Within G0W0@ωB97X-D3(BJ)//ωB97X-D3(BJ), gaseous MnCpF (name: (cyclopentadienyl)fluoromanganese) (remark: not checked against measurements) is found to have a binding energy of occupied level 13, counted from the highest, with levels of like energy grouped of 14.5 eV, a binding energy of occupied level 14, counted from the highest, with levels of like energy grouped of 18.0 eV, a binding energy of occupied level 15, counted from the highest, with levels of like energy grouped of 18.4 eV, a binding energy of occupied level 16, counted from the highest, with levels of like energy grouped of 22.9 eV, a binding energy of occupied level 17, counted from the highest, with levels of like energy grouped of 27.4 eV and a binding energy of occupied level 18, counted from the highest, with levels of like energy grouped of 33.9 eV. Within G0W0@ωB97X-D3(BJ)//ωB97X-D3(BJ), gaseous CFCl2 (name: dichlorofluoromethyl radical) (remark: not checked against measurements) is found to have a binding energy of occupied level 13, counted from the highest, with levels of like energy grouped of 18.2 eV, a binding energy of occupied level 14, counted from the highest, with levels of like energy grouped of 18.5 eV, a binding energy of occupied level 15, counted from the highest, with levels of like energy grouped of 21.5 eV, a binding energy of occupied level 16, counted from the highest, with levels of like energy grouped of 21.9 eV, a binding energy of occupied level 17, counted from the highest, with levels of like energy grouped of 26.5 eV and a binding energy of occupied level 18, counted from the highest, with levels of like energy grouped of 28.4 eV.